First-principles data

With r2SCAN+rVV10, we obtain for tetrakis(dimethylamido)hafnium adsorbed on a full inhibitor layer of (3-aminopropyl)triethoxysilane (bound by APTES + H* → SiC7H18NO2* + C2H6O; 1.7 per nm²) on amorphous HfO₂ with 6.7 OH per 100 Å² of surface (A = 1.19 nm² per cell) (remark: not checked against measurements; one patch of a glass that a learned potential made) a molecular ΔE_ads (negative for binding) of -0.92 eV.

With RPBE//r2SCAN+rVV10, we obtain for dicarbonyl(cyclopentadienyl)cobalt adsorbed on TiN(111) terminated by a full O overlayer where the next N plane would sit, with one H per three O (A = 0.93 nm² per cell) (remark: not checked against measurements) a molecular ΔE_ads (negative for binding) of 0.13 eV.

Calculations on H2 adsorbed on a full inhibitor layer of trimethoxy(phenyl)silane (bound by SiPh(OMe)3 → SiC9H13O3* + ½ H2; 1.3 per nm²) on bare W(110) slab (A = 1.48 nm² per cell) with optB88-vdW//r2SCAN+rVV10 (remark: r2SCAN+rVV10 missed its lab check on layers' densities and losses; some of the layer's molecules broke further as it was packed) yield a molecular ΔE_ads (negative for binding) of -0.12 eV.

With HSE06-D3(BJ)//r2SCAN+rVV10, we obtain for HfCl4 adsorbed on a full inhibitor layer of phenylphosphonic acid (bound by PhPO3H2 + OH* → PC6H6O3* + H2O; 3.4 per nm²), less one molecule per cell, on amorphous SiO₂ with 4.1 OH per 100 Å² of surface (A = 1.45 nm² per cell) (remark: not checked against measurements; one patch of a glass that a learned potential made; the slab has a lower form) a molecular ΔE_ads (negative for binding) of -2.02 eV.